{"compound": "ordered Sr₀.₂₅Ca₀.₇₅ZnO₂", "space_group": "Pm, #6", "method": "HSE06", "remark": "doubtful: it includes the strain energy of another functional's geometry", "ΔE_mix vs. Pnma SrZnO₂ and Pnma CaZnO₂ [meV/atom]": 10.22}